Q: What does optB88-vdW//rev-vdW-DF2 give for the elementary step NH3(ad) → NH2(ad) + H(ad) on acac-modified Mo(321) (ligand density 1.8 nm⁻²) (1.67 nm² cell, acac: acetylacetonate) (remark: the same calculation in rev-vdW-DF2 missed its lab check on clean surfaces' barriers; the layer has a lower arrangement that the search missed; any barrier to entering the layer is left out)?
A: The ETS relative to the gas-phase reactant is -0.48 eV.

Task: estimate the optB88-vdW//rev-vdW-DF2 result for the reaction H2O* → OH* + H* on Ru(0001) precovered with 1.9 chd per nm² (1.59 nm² cell, chd: 1,3-cyclohexadiene) (remark: the same calculation in rev-vdW-DF2 missed its lab check on clean surfaces' barriers; any barrier to entering the layer is left out).
Answer: ETS relative to the gas-phase reactant 0.12 eV